polar orthorhombic (Pca21) Hf0.5Zr0.5O2 with Mg on 3.12% of the cation sites and compensating vacancies on 1.56% of the O sites ((001) film at +1% biaxial strain, one quasi-random Zr16Hf15MgO63 cell, uniform polarization reversal with oxygen crossing the cation planes, through Pbcm) was studied in HSE06 on r2SCAN+rVV10 geometries (remark: not checked against measurements), where its energy barrier for polarization reversal equals 178.3 meV per formula unit.